Simulation summary

W2AlInO8 (space group No. 164) | PBEsol0 | theoretical lowest direct bandgap 6.125 eV | median photon energy of the optical transitions 9.907 eV
KNaBeGeBr6 (space group R3), on the lattice of KNaBeGeCl6 | revM06 | theoretical lowest direct bandgap 6.208 eV
CdSiSbAs (space group I212121) | revM06 | theoretical lowest direct bandgap 1.970 eV
AlGa3TeSe3 (space group No. 156) | r2SCANh | theoretical lowest direct bandgap 1.541 eV
Zr2Hf2SSe7 (space group No. 156) | rev-vdW-DF2 | theoretical lowest direct bandgap 1.029 eV
C13H16Ru (space group No. 2) | HSE06+D3(BJ) (remark: doubtful: the cell isn't fully relaxed) | theoretical lowest direct bandgap 4.338 eV
NbHf2YO8 (space group No. 119) | LMBJ | theoretical lowest direct bandgap 3.766 eV
Li2HCl (space group No. 166), +2% (0001) biaxial strain | WC | theoretical lowest direct bandgap 3.874 eV